We ran HSE06 on r2SCAN geometries on an O atom (bonded to 2 Ga and 2 Zn; 2.73 Å from the defect) at an O vacancy (charge +2; the missing O was bonded to 2 Ga and 1 Zn; nearest metals Zn at 2.0 Å, Ga at 2.2 Å, Ga at 2.3 Å, Ga at 2.5 Å and Ga at 3.3 Å) in non-crystalline In–Ga–Zn oxide with [In]:[Ga]:[Zn] = 2:1:1 (remark: such values missed their lab check; a learned potential made the glass) and found that its quadrupole coupling C_Q of ¹⁷O is 3.14 MHz.